Formula & Space group & Case & Theory & Remark & Result \\
\hline
Sc2MgO & R-3m & - & r²SCAN+rVV10 & - & shear modulus 42 GPa; Young's modulus of elasticity 108 GPa \\
Ag2GaAlS4 & I-4 & - & HSE06 & - & calculated energy band gap 2.70 eV \\
YIrO5 & C2/c & - & r²SCAN & - & D_calc 6.18 g/cm3; energy above the convex hull of competing phases 135 meV/atom; energy of cohesion 5.32 eV atom⁻¹; total density of states (TDOS) at EF 0.43 per eV per atom \\
CsCOF3 & P21/c & - & r²SCAN & - & optical dielectric constant calculated with r2SCAN 2.05 \\
AgCdAlTe3 & C2221 & - & derived from a search for surface states (r²SCAN+rVV10) & may differ on a face or cut of like energy & surface-to-bulk band gap ratio (semilocal DFT) 100 % \\
V3SiN & Cmcm & - & r²SCAN+rVV10 & - & D_calc 5.79 g/cm3; energy above the convex hull of competing phases 33 meV/atom; energy of cohesion 5.82 eV atom⁻¹; total density of states (TDOS) at EF 0.54 per eV per atom \\
YPd5Al2 & I4/mmm & (114) surface, slab: large & RPBE & - & ΔE_S (RPBE) -1.60 eV \\
MgHg2CdS4 & I-42m & interstitial H & a hydrogen-like model (on r²SCAN+rVV10's band mass) & a hydrogen-like estimate & deepest defect transition level, from the nearer of the VBM and CBM 0.01 eV; donor ionization energy 0.01 eV \\
Li2CaSnO4 & I-42m & - & r²SCAN & - & mean atomic volume 11.8 A^3/atom \\
2H-NbSe2 & P63/mmc & - & r²SCAN+rVV10 & the magnetic order is undecided & net magnetization 0.29 μ_B/atom \\
FeHf14ZrO32 & P1 & - & r²SCAN & - & incompressibility 205 GPa \\
Si2BP & I-42d & start: r²SCAN & G₀W₀@r²SCAN & - & minimum direct band gap Eg (G0W0 on r2SCAN) 1.07 eV; lowest direct bandgap relative to the fundamental bandgap (one-shot GW from r2SCAN) 0.00 eV \\
Hf2Ge & I4/mcm & (001) surface plane & r²SCAN & - & surface energy 2.20 J/m2 \\
Ni25Si9 & P-3 & (10-11) surface plane, no spin & r²SCAN & - & surface energy 2.31 J/m2 \\
NaNbO3 & Pnma & (011) surface & r²SCAN & - & surface energy 0.22 J/m2 \\
CuGeAsS & Pmn21 & - & r²SCAN+rVV10 & - & D_calc 5.09 g/cm3; energy above the convex hull of competing phases -15 meV/atom; energy of cohesion 3.84 eV atom⁻¹ \\
La8Ge5Bi & I-4 & - & PBEsol & - & D_calc 6.92 g/cm3; energy above the convex hull of competing phases 4 meV/atom; total density of states (TDOS) at EF 0.71 per eV per atom \\
Mo20ZnB11 & P422 & no spin & r²SCAN & - & E_f -0.33 eV atom⁻¹ \\
BaTeS3 & Pnma & - & r²SCAN+rVV10 & - & mean atomic volume 28.2 A^3/atom \\
MgF2 & Pbcn & - & r²SCAN & - & net magnetization 0.00 μ_B/atom \\
bixbyite In2O3 & Ia-3 & Ca on In's site & the study of a defect (r²SCAN, along one configuration coordinate) & - & FWHM of the defect emission band at 300 K 0.59 eV; Huang–Rhys parameter S of the defect center 20.1 \\
CdZnGe2P4 & I-4 & C at an interstitial site (C_i) & the study of a defect (r²SCAN, against HSE06's band edges) & - & defect formation energy E_f (EF at midgap, most favorable chemical potentials) 3.83 eV; interstitial formation energy at mid-gap (elemental reference) 3.83 eV \\
UNiOs2 & Fm-3m & - & r²SCAN & - & calculated energy band gap 0.00 eV \\
Be8Cd7SnGe16P32 & I-4 & no spin & r²SCANh & - & calculated energy band gap 0.00 eV \\
Tl2HfTe3 & P21/m & - & r²SCAN+rVV10 & - & net magnetization 0.00 μ_B/atom \\
TaNi6Al & P63/mmc & Ge at an interstitial site (Ge_i) & r²SCAN & - & lattice volume expansion due to a single germanium interstitial 22.9 Å^3; change in total magnetization of the cell upon insertion of one Ge atom 0.00 μB \\
Cu2ZnSiTeS3 & Cm & (001) surface & r²SCAN+rVV10 & - & surface energy 0.58 J/m2 \\
Sn5Se7 & P21/m & (001) surface plane, slab: large & the study of adsorption in HSE06+D4 (starting from r²SCAN's structures) & - & ΔE_ads(CO) at the HSE06-D4 level -0.05 eV \\
Zr3TiO8 & I-42m & - & r²SCAN & - & D_calc 5.61 g/cm3; energy above the convex hull of competing phases 22 meV/atom; energy of cohesion 7.32 eV atom⁻¹ \\
Ti5Te & C2/m & no spin & r²SCAN & - & mean atomic volume 17.7 A^3/atom \\
chalcopyrite CdSiAs2 & - & - & r²SCAN+rVV10 & - & incompressibility 71 GPa \\
Ga16Al16BiAs31 & Fmm2 & - & r²SCANh & - & calculated energy band gap 1.84 eV \\